{"compound": "ZrZnSi", "space_group": "Pnma, no. 62", "method": "r²SCAN", "mean Bader charge (Zr) [e]": 1.37, "mean Bader charge (Zn) [e]": -0.26, "mean Bader charge (Si) [e]": -1.11}